Calculations on titanium at the Σ19 (331)[1-10] symmetric tilt grain boundary in face-centered cubic aluminum (solute on the Al site 1.9 Å away from the interface plane, boundary area of 0.87 nm² per solute atom) with r²SCAN (remark: this method missed its lab check; may depend on the cell's size) yield a segregation energy relative to a substitutional site in bulk Al (negative = favorable segregation) of 0.16 eV.